DFT results

| Formula | Space group | Method | Average Cs Bader charge [e] | Average Li Bader charge [e] | Average Pu Bader charge [e] | Average Cl Bader charge [e] |
|---|---|---|---|---|---|---|
| CsLiPuCl₅ | C2/c, No. 15 | r²SCAN+U | 0.89 | 0.91 | 2.08 | -0.78 |